Calculated properties

formula & symmetry & system & method & result \\
\hline
BaPbS2 & I41/amd & (100) surface & r²SCAN+rVV10 & E_surf 0.39 J/m2 \\
Nb₂O₇Sn₂ & P1̄ & (001) face & r²SCAN+rVV10 & E_surf 0.53 J/m2 \\
Ni₃O₄ & Cmmm & - & r²SCAN+U & cell volume per atom 9.9 Å³ per atom \\
Ag₂CaEu₂ & R3̄ & - & BEEF-vdW & net magnetic moment μ 3.01 μ_B/atom \\
YIrZn & Pnma & (210) surface & DFT-r2SCAN & work function 3.68 eV \\
GeNiTh & P6₃/mmc & - & DFT-r2SCAN & cell volume per atom 20.0 Å³ per atom \\
NiRh₂S₄ & Fd3̄m & - & DFT-r2SCAN & cell volume per atom 16.2 Å³ per atom \\
Cl₇RuTi & Pnn2 & - & DFT-r2SCAN & heat of formation -1.30 eV per atom \\
Al₆MgP₈Si & Pm & - & DFT-r2SCAN & ρ_calc 2.32 g/cm3; energy above the convex hull of competing phases 18 meV/atom; atomisation energy per atom 4.11 eV per atom \\
ordered Hf₀.₅Zr₀.₅Ag & P4mm & - & DFT-r2SCAN & net magnetic moment μ 0.00 μ_B/atom \\
B₆ErHoW & Pbam & - & r²SCAN+rVV10 & heat of formation -0.69 eV per atom \\
Pt₄Si₇ & R3̄m & - & DFT-r2SCAN & weighted surface energy γ̄ (Wulff shape) 1.00 J/m2; Wulff shape flatness 1.07; crystal elongation from the Wulff construction 1; formation energy ΔE_f for a 5 nm crystallite -0.342 eV per atom \\